First-principles data

Within mBEEF, Ta2Mo5 (R-3m) is found to have a density of states within about 0.2 eV of the Fermi energy of 0.454 states/eV per atom.
Within DFT-r2SCAN, In3BNAs3 (Cm) is found to have a density of states within about 0.2 eV of the Fermi energy of 0.121 states/eV per atom.
SrAg2S2 (I4/mmm) was studied in DFT-r2SCAN, where its C33 equals 114.5 GPa, its C44 equals 6.31 GPa, its polycrystalline Poisson's ratio ν (Hill average) equals 0.376, its aggregate compressional wave velocity V_P equals 3.943 km s⁻¹, its polycrystalline transverse sound velocity equals 1.758 km s⁻¹ and its θ_D from elastic constants equals 212.4 K.
Within GW (G0W0 from PBEsol), B8 barium oxide (-1.6% biaxial strain in the (11-20) plane) is found to have a calculated minimum direct band gap of 3.723 eV and a median optical transition energy of 9.129 eV. In experiments on unstrained BaO (NaCl type, Fm-3m), the smallest direct gap is 3.98 eV (single crystal, 2 K, direct gap at X point).
vanadium monoxide (P-62m) (on the lattice of TiO) was studied in DFT-r2SCAN (remark: doubtful), where its magnetic moment equals 0.29 μB per atom.
Within DFT-r2SCAN, dicalcium aluminate (Immm) is found to have a calculated minimum direct band gap of 2.792 eV.
Al4NPAs2 (P3m1) was studied in GFN1-xTB (tight binding), where its softest optical mode frequency at q = 0 (negative if unstable) equals 33.93 cm^-1.
Within DFT-PBEsol, Zr2WCo3AlGe2 (Pm) is found to have a density of 9.163 g/cm3, a mean NN distance of 2.487 Å, an a-axis length of 6.180 Å, a b-axis lattice constant of 3.815 Å, a c-axis lattice parameter of 6.190 Å and a lattice parameter β (conventional cell) of 117.3 °.
NiCuIn2 (P-6m2) was studied in DFT (LDA) (remark: doubtful), where its average v_F equals 5.506 10⁵ m/s.
C3H3IN2O3 (P21/m) (at 3 GPa) was studied in HSE06+D3(BJ), where its volume per atom equals 10.9 Å³/atom.
Ca2Zr3O8 (C2/m) was studied in SevenNet-l3i5 (machine-learned potential), where its volume per atom equals 14.8 Å³/atom.
K2FeSe2 (Ibam) was studied in DFT-PBEsol, where its magnetic moment equals 0.80 μB per atom.
Within DFT-r2SCAN, CaSn3 (Pm-3m) (remark: doubtful) is found to have a density of states within about 0.2 eV of the Fermi energy of 0.309 states/eV per atom and an average v_F of 5.523 10⁵ m/s.
Within DFT-r2SCAN, LuScTl2Se4 (P2/m) is found to have an incompressibility of 47 GPa.
Within DFT-PBEsol, HfZr2Pt4As4 (Pm) is found to have a reflectance (589 nm) of 51.30 %, a refractive index at 589 nm of 3.982, an optical constant k at λ = 589 nm of 2.808, a refractive index at 193 nm of 2.111 and an optical constant k at λ = 193 nm of 2.157.
Within MACE-MPA-0 (machine-learned potential), VPt2Al4 (R-3m) (remark: not the ground state) is found to have a volume per atom of 15.4 Å³/atom.
Within MS2, Cs3InF6 (Fm-3m) (remark: doubtful: it includes the strain energy of another functional's geometry) is found to have an E_f of -2.73 eV/atom.
PtCo4Pd (P3m1) (on the lattice of FeCo4Pd) was studied in PBEsol+DMFT, where its largest paramagnetic-state d-shell local moment at long times equals 1.014 μ_B, its maximum instantaneous local moment of a d shell equals 1.689 μ_B and its quasiparticle mass enhancement equals 2.226.
Within DFT-HSE06, YLuSc2O6 (P-3m1) is found to have an E_f of -3.73 eV/atom.
Sr2Ge3S8 (C2/m) was studied in LAK (remark: doubtful: it includes the strain energy of another functional's geometry), where its E_f equals -0.87 eV/atom.
Within r2SCAN+D3(BJ), ordered W0.25Mo0.75Se2 (P-6m2) is found to have an E_f of -0.72 eV/atom.
Co6SiSb (P4/mmm) (-2.25% uniaxial strain along [001], other dimensions held) was studied in PBEsol+DMFT, where its largest paramagnetic-state d-shell local moment at long times equals 0.543 μ_B, its maximum instantaneous local moment of a d shell equals 1.505 μ_B and its quasiparticle mass enhancement equals 1.677.
Al2B3N5 (I-4m2) was studied in DFT-PBEsol, where its shear modulus (VRH average) equals 206.9 GPa, its VRH Young's modulus equals 501.7 GPa, its C11 equals 640.8 GPa, its C12 equals 40.92 GPa and its C13 equals 170.2 GPa.
Within DFT-HSE06, triiron aluminide (Fm-3m) (-1% biaxial strain in the (111) plane) is found to have a density of states within about 0.2 eV of the Fermi energy of 0.436 states/eV per atom, a spin polarization ratio near the Fermi energy of -46.46 % and a highest spin magnetic moment among all atomic sites of 2.901 μ_B. Measurements on unstrained Fe3Al (ordered bcc, Fm-3m) find an ordered moment of 2.14 μB (for Fe, Fe site with eight Fe neighbours).